DFT results

Q: What does r²SCAN+rVV10 give for the reaction Ga(CH3)3(g) + H* → Ga(CH3)2* + CH4(g) (exchange with a surface group; the two bonds swap partners) at a surface Si atom on H-passivated Si(110) (simulation cell of area 1.25 nm²) (remark: its k-points omit Γ, so the gap may be too wide)?
A: The slab LUMO energy relative to vacuum after the reaction step (any gaseous product removed) is -3.07 eV.